Calculated properties

compound & symmetry & method & result \\
\hline
Sc$_{2}$Pt$_{2}$In intermetallic & Immm, no. 71 & r2SCAN meta-GGA & R at λ = 450 nm 41 %; R at λ = 550 nm 44 %; R at λ = 633 nm 47 %; R at λ = 650 nm 47 % \\
NiPS$_{4}$ & P-1, no. 2 & r²SCAN+rVV10 & maximum sphere-projected spin moment 0.69 μB \\